Computed values

1. fluorine incorporated in place of oxygen in an amorphous InGaZnO4 network quenched at 270 kelvin per picosecond, Fermi level at E_c, reference states 1/2 F2 and 1/2 O2, first shell of the O site before defect formation: Ga 1.83 Å, Zn 2.02 Å, In 2.14 Å, In 2.21 Å: HSE06 (relaxed in HSE06) (remark: a learned potential made the glass; not checked against measurements; one site in one model; includes a lasting rearrangement of the glass) E_f (q = -1) 1.06 eV
2. cyclo-[CH(SiCl2)CHCHCHCH] on Si-terminated Mo3Si(110): rev-vdW-DF2 (remark: this method missed its lab check) formation energy referenced to gas-phase HCl, SiH4, CH4 and H2 2.13 eV
3. H_i point defect near the interface of a-HfO2 on a-InGaZn4O7, 0.7 Å into a-HfO2 from interface 2, q = +1: 1 O neighbors, q = -1: 1 In + 1 Zn neighbors, E_F = E_VBM(a-InGaZn4O7), H2 molecule reference: DFT-r2SCAN (remark: one site in one model; not checked against measurements) E_f (q = +1) -2.69 eV
4. SiI2N(C(CH3)(NCH(CH3)2))(CH(CH3)2)(ad) on the (111) face of NiSi ending in a mixed Ni–Si layer: optB88-vdW//rev-vdW-DF2 (remark: the same calculation in rev-vdW-DF2 missed its lab check) ΔE_form against gas-phase CH4, NH3, SiH4, HI and H2 2.19 eV
5. H_i point defect near the interface of a-SiO2 on a-InGaZnO4, 1.5 Å into a-SiO2 from interface 1, q = +1: 1 O neighbors, q = -1: 1 In + 1 Zn neighbors, E_F = E_VBM(a-InGaZnO4), H2 molecule reference: DFT-HSE06 (remark: one site in one model; not converged with the cell's size; its depth differs with its charge; not checked against measurements) E_f (q = -1) 4.57 eV
6. CH2C(O)CHCHCHCHCH on the (110) surface of molybdenum: rev-vdW-DF2 (remark: this method missed its lab check) formation energy w.r.t. CH4(g) + H2O(g) + H2(g) 3.92 eV
7. chlorine interstitial (Cl_i) in a-In-Ga-Zn-O with In:Ga:Zn = 1:3:6, averaged over sites, E_F = CBM, ½Cl2 reference: DD-PBE0 (remark: a learned potential made the glass; not checked against measurements) E_f (q = -1) -1.64 eV
8. surface vacancy on fcc Ir(331), bulk-terminated surface: RPBE (remark: not checked against measurements) formation energy relative to the bulk 0.72 eV